DFT results

According to r2SCAN meta-GGA, Ni2Zn3Ga (P-3m1, trigonal) has a rigidity modulus of 41 GPa and an E of 112 GPa.
According to r2SCAN meta-GGA, CoNi3Si8 (Pm-3m, cubic) has a rigidity modulus of 86 GPa and an E of 222 GPa.
At the r2SCAN meta-GGA level, Zr9Ta7N24 (R-3, rhombohedral) shows a rigidity modulus of 112 GPa and an E of 293 GPa.
At the r2SCAN meta-GGA level, CaCu4Au3O12 (Im-3, cubic) shows a rigidity modulus of 76 GPa and an E of 202 GPa.
At the r²SCAN+rVV10 level, basic mercuric sulfate (Hg3O2(SO4)) (P3_1, trigonal) shows a rigidity modulus of 16 GPa and an E of 44 GPa.
According to r2SCAN meta-GGA, KCuS (Pnma, orthorhombic) has a rigidity modulus of 5 GPa and an E of 13 GPa.
At the r²SCAN+rVV10 level, sodalite-type tetracalcium trialuminate shows a rigidity modulus of 34 GPa and an E of 93 GPa.
According to r²SCAN+rVV10, CsPt3Ga4 (P4/mmm) has a rigidity modulus of 15 GPa and an E of 39 GPa.
At the r²SCAN+rVV10 level, Y2SiS (R-3m) shows a rigidity modulus of 46 GPa and an E of 116 GPa.
According to r²SCAN+rVV10, K6Bi2O (C2/c) has a rigidity modulus of 8 GPa and an E of 21 GPa.
At the r²SCAN+rVV10 level, AlGeTe (P3m1, trigonal) shows a rigidity modulus of 21 GPa and an E of 51 GPa.
According to r²SCAN+rVV10, GaTaW8Se3S15 (P-3m1, trigonal) has a rigidity modulus of 30 GPa and an E of 73 GPa.